* a free-standing (011) film of 8 cation layers cut from polar orthorhombic (Pca21) HfO2, polar axis c, 1×2 cell, with 3 × (F⁻ added on the positive face and O replaced by F on the negative face) per 74 Å² cell: r²SCAN+rVV10 (remark: not checked against measurements; it may have no barrier to the lower form; only metastable) average bond length d_avg in cation layer 1 counted from the face on the positive side of the polarization 2.071 Å, average bond length d_avg in cation layer 2 counted from the face on the positive side of the polarization 2.138 Å, average bond length d_avg in cation layer 3 counted from the face on the positive side of the polarization 2.136 Å, average bond length d_avg in cation layer 4 counted from the face on the positive side of the polarization 2.140 Å, average bond length d_avg in cation layer 5 counted from the face on the positive side of the polarization 2.136 Å, average bond length d_avg in cation layer 6 counted from the face on the positive side of the polarization 2.130 Å
* unsupported (-111) nanosheet comprising 5 cationic layers of m-ZrO2 (P21/c), bare slab subjected to a biaxial strain of -3%: r²SCAN+rVV10 (remark: not checked against measurements) average bond length in cation layer 1 from the surface (averaged over both surfaces) 2.101 Å, average bond length in cation layer 2 from the surface (averaged over both surfaces) 2.121 Å, average bond length in cation layer 3 from the surface (averaged over both surfaces) 2.120 Å
* a free-standing (100) film of 5 cation layers cut from antipolar orthorhombic (Pbca) Hf0.5Zr0.5O2, indexed on a 10.0 × 5.2 × 5.1 Å cell, Hf and Zr in alternate planes, bare: r²SCAN+rVV10 (remark: not checked against measurements) average bond distance in metal layer 1 counting from the face with the higher vacuum energy 2.054 Å, average bond distance in metal layer 2 counting from the face with the higher vacuum energy 2.152 Å, average bond distance in metal layer 3 counting from the face with the higher vacuum energy 2.142 Å, average bond distance in metal layer 4 counting from the face with the higher vacuum energy 2.138 Å, average bond distance in metal layer 5 counting from the face with the higher vacuum energy 2.080 Å